r²SCAN+rVV10 predicts that orthorhombic K2PtS2(011) with a face-centered cubic Au(100) overlayer, fit 2 (remark: this method failed a lab check: work of separation) has a work of separation of 0.748 J/m².
r²SCAN+rVV10 with HSE06 band edges predicts that orthorhombic Sr2PdO3(001)/trigonal HfS2(0001) has a valence offset (film less substrate) of 0.734 eV and a conduction offset (film less substrate) of 0.918 eV.
HSE gives orthorhombic zinc tin nitride (space group Pna2_1, #33) a calculated band gap of 1.3 eV.
r²SCAN+rVV10 gives cubic Si(110) with a rhombohedral KNdS2(10-11) overlayer, fit 3 a work of separation of 1.04 J/m², a shortest distance across of 2.10 Å and an interface dipole of -2.14 eV.
r²SCAN+rVV10 with HSE06 band edges predicts that Fm-3m PaAs(100) on R-3m RbPrSe2(10-14) (remark: this method failed a lab check: a barrier's change between two metals on one substrate; 4f levels left out) has an electron barrier of 0.393 eV and a hole barrier of 2.12 eV.
HSE06 with r²SCAN's spin-orbit shift predicts that Bi2Te2S on In2Se3-tet has a calculated lower sheet's gap of 1.50 eV.
HSE06 + spin-orbit coupling gives InSb/AlSb on InAs0.375Sb0.625(001) an electron barrier from the first layer into the second of 0.607 eV, a hole barrier from the first layer into the second of 0.429 eV, a calculated first layer's gap of 0.113 eV and a calculated second layer's gap of 1.15 eV.
r²SCAN+rVV10 gives Pmmn CuTe(001) on Pa-3 PdAs2(110), fit 2 a work of separation of 0.432 J/m², a shortest distance across of 2.80 Å and a contact potential of -0.130 eV.
r²SCAN gives Sn3Pt on amorphous Al2O3 (remark: a learned potential made the glass; this method failed a lab check: effective work function on HfO₂) an effective work function of 4.30 eV.
r²SCAN+rVV10 predicts that Fm-3m LiCl(100) on Pmc21 AlGaN2(010) [wurtzite (10-10)] has a work of separation of 0.773 J/m², a shortest distance across of 1.92 Å and an interface dipole of -0.886 eV.
a dielectric-dependent hybrid + spin-orbit coupling gives BaHf0.75Ti0.25O3/BaSnO3 on BaSn0.75Ge0.25O3(001) (remark: this method failed a lab check: barrier for electrons) an electron barrier from the first layer into the second of -1.47 eV.
r²SCAN+rVV10 predicts that monoclinic Zn2V2O7(021) with a cubic TiN(100) overlayer (remark: this method failed a lab check: work of separation) has a work of separation of 1.41 J/m².
r²SCAN+rVV10 with HSE06 band edges gives I-42m Cu2ZnSiTe4(103) on C2/m Al2O3(100) a valence offset (film less substrate) of 3.34 eV and a conduction offset (film less substrate) of -2.42 eV.
r²SCAN+rVV10 gives BL NiSeO3 a normal stiffness of 64.9 GPa/nm, a shear stiffness of 37.5 GPa/nm and a gap between the layers' outermost nuclei of 1.80 Å.
r²SCAN+rVV10 predicts that Cmcm BaPd(010) on F-43m NbRuSb(110), fit 2 (remark: this method failed a lab check: work of separation) has a work of separation of 1.47 J/m².
r²SCAN+rVV10 with HSE06 band edges predicts that the Pt(111)/Hf-terminated SrHfO3(010) interface has an electron barrier of 3.49 eV.